First-principles data

hybrid DFT (HSE06) predicts that Hg2SbF7 (space group C2/m) has a calculated band gap of 3.57 eV.
r²SCAN+D4 gives I2 Te2 Zn3 (space group Pmn2_1) a mean electron mass of 0.23 m_e.
DFT (r2SCAN) gives KLiSe (space group P63/mmc) an electronic permittivity of 3.62.
DFT (r2SCAN) predicts that Be3 Co2 Sc1 (space group P6/mmm) has a volume of 11.1 Å³/atom.
DFT (r2SCAN) predicts that Ba1 In2 La1 (space group Pmma) has a density of 6.19 g/cm³, a cohesive energy of 3.29 eV/atom and a states at Fermi level of 0.447 per eV per atom.
DFT (r2SCAN) predicts that Ca1 Ga2 Ge2 O8 (space group P-1) has a density of 4.59 g/cm³, an energy above competing phases of 84 meV/atom and a cohesive energy of 5.08 eV/atom.
r²SCAN+rVV10 predicts that K1 Li1 Se3 (space group Cmc2_1) has a net moment of 0.00 μB/atom.
G0W0 with spin-orbit coupling gives Ca1 Hg2 O2 (space group R-3m) a calculated band gap of 2.26 eV.